Calculated properties

r2SCAN + a Boltzmann size-effect model predicts that YRh2Si2 (I4/mmm) (averaged over orientations, single crystal with fully diffuse surfaces) (remark: not checked against measurements; its bulk resistivity comes from a calculation that missed its lab check) has a ρ(295 K) of a square wire, w = h = 5 nm of 56.8 μΩ·cm, a ρ(295 K) of a square wire, w = h = 10 nm of 38.9 μΩ·cm, a ρ(295 K) of a square wire, w = h = 20 nm of 29.7 μΩ·cm and a ρ(295 K) of a square wire, w = h = 50 nm of 24.2 μΩ·cm.
r2SCAN + a Boltzmann size-effect model gives Mg₂Cu (Fddd) (top-surface normal (111), J ∥ [1-10], single crystal, p = 0, cell setting a < b < c) (remark: not checked against measurements; its bulk resistivity comes from a calculation that missed its lab check) a ρ(295 K) of a square wire, w = h = 5 nm of 29.8 μΩ·cm, a ρ(295 K) of a square wire, w = h = 10 nm of 18.5 μΩ·cm and a ρ(295 K) of a square wire, w = h = 20 nm of 12.5 μΩ·cm.
r2SCAN + a Boltzmann size-effect model predicts that ε-CoSi (single-crystalline, (111) top surface, in-plane current with I ⟂ [10-1], specularity parameter p = 0 at all surfaces) (remark: not checked against measurements; its bulk resistivity comes from a calculation that missed its lab check; leaves out conduction by topological surface states) has a ρ(295 K) of a square wire, w = h = 5 nm of 345 μΩ·cm, a ρ(295 K) of a square wire, w = h = 10 nm of 220 μΩ·cm and a ρ(295 K) of a square wire, w = h = 20 nm of 150 μΩ·cm.
r2SCAN + a Boltzmann size-effect model predicts that Nb₂B₃ (Cmcm) (monocrystalline with (001) top facet, current flow along [100], zero surface specularity) (remark: not checked against measurements; its bulk resistivity comes from a calculation that missed its lab check) has a ρ(295 K) of a square wire, w = h = 5 nm of 37.4 μΩ·cm, a ρ(295 K) of a square wire, w = h = 10 nm of 24.2 μΩ·cm and a ρ(295 K) of a square wire, w = h = 20 nm of 17.6 μΩ·cm.
r2SCAN + a Boltzmann size-effect model gives Heusler MgNi₂In (Fm-3m) (single-crystalline, (001) top surface, in-plane current with I ⟂ [110], specularity parameter p = 0 at all surfaces) (remark: not checked against measurements; its bulk resistivity comes from a calculation that missed its lab check) a ρ(295 K) of a square wire, w = h = 5 nm of 24.0 μΩ·cm, a ρ(295 K) of a square wire, w = h = 10 nm of 15.3 μΩ·cm and a ρ(295 K) of a square wire, w = h = 20 nm of 10.8 μΩ·cm.
r2SCAN + a Boltzmann size-effect model gives CaCo₂Si₂ (I4/mmm) (monocrystalline with (100) top facet, current flow along [010], zero surface specularity) (remark: not checked against measurements; its bulk resistivity comes from a calculation that missed its lab check) a ρ(295 K) of a square wire, w = h = 5 nm of 59.2 μΩ·cm, a ρ(295 K) of a square wire, w = h = 10 nm of 36.2 μΩ·cm and a ρ(295 K) of a square wire, w = h = 20 nm of 24.6 μΩ·cm.
PBEsol + a Boltzmann size-effect model predicts that HfRuP (P-62m) ((11-20) top surface, current along [0001], single crystal with fully diffuse surfaces) (remark: not checked against measurements; its bulk resistivity comes from a calculation that missed its lab check; the lattice has imaginary phonons at 295 K in one or more functionals; the mean free path is too short for Boltzmann transport to be reliable) has a ρ(295 K) of a square wire, w = h = 5 nm of 83.9 μΩ·cm, a ρ(295 K) of a square wire, w = h = 10 nm of 80.7 μΩ·cm and a ρ(295 K) of a square wire, w = h = 20 nm of 79.1 μΩ·cm.
r2SCAN + a Boltzmann size-effect model gives NiAs-type PtBi (P6₃/mmc) (monocrystalline with (10-10) top facet, current flow along [-12-10], zero surface specularity) (remark: not checked against measurements; its bulk resistivity comes from a calculation that missed its lab check) a ρ(295 K) of a square wire, w = h = 5 nm of 29.4 μΩ·cm, a ρ(295 K) of a square wire, w = h = 10 nm of 19.5 μΩ·cm and a ρ(295 K) of a square wire, w = h = 20 nm of 14.7 μΩ·cm.
r2SCAN + a Boltzmann size-effect model gives ε-Ti₂N (P4₂/mnm) (single-crystalline, (101) top surface, in-plane current with I ⟂ [010], specularity parameter p = 0 at all surfaces) (remark: not checked against measurements; its bulk resistivity comes from a calculation that missed its lab check) a ρ(295 K) of a square wire, w = h = 5 nm of 66.4 μΩ·cm, a ρ(295 K) of a square wire, w = h = 10 nm of 47.7 μΩ·cm and a ρ(295 K) of a square wire, w = h = 20 nm of 38.7 μΩ·cm.
r2SCAN + a Boltzmann size-effect model gives CuAu₃ (Pm-3m) (monocrystalline with (001) top facet, current flow along [100], zero surface specularity) (remark: not checked against measurements; its bulk resistivity comes from a calculation that missed its lab check) a ρ(295 K) of a square wire, w = h = 5 nm of 26.0 μΩ·cm, a ρ(295 K) of a square wire, w = h = 10 nm of 15.4 μΩ·cm and a ρ(295 K) of a square wire, w = h = 20 nm of 10.0 μΩ·cm.
r2SCAN + a Boltzmann size-effect model predicts that WC-type MoP (single-crystalline, (10-11) top surface, in-plane current with I ⟂ [-12-10], specularity parameter p = 0 at all surfaces) (remark: not checked against measurements; its bulk resistivity comes from a calculation that missed its lab check) has a ρ(295 K) of a square wire, w = h = 5 nm of 32.5 μΩ·cm, a ρ(295 K) of a square wire, w = h = 10 nm of 21.2 μΩ·cm and a ρ(295 K) of a square wire, w = h = 20 nm of 15.5 μΩ·cm.
r2SCAN + a Boltzmann size-effect model predicts that rock-salt SnP (monocrystalline with (111) top facet, current flow along [10-1], zero surface specularity) (remark: not checked against measurements; its bulk resistivity comes from a calculation that missed its lab check) has a ρ(295 K) of a square wire, w = h = 5 nm of 28.9 μΩ·cm, a ρ(295 K) of a square wire, w = h = 10 nm of 18.8 μΩ·cm and a ρ(295 K) of a square wire, w = h = 20 nm of 13.7 μΩ·cm.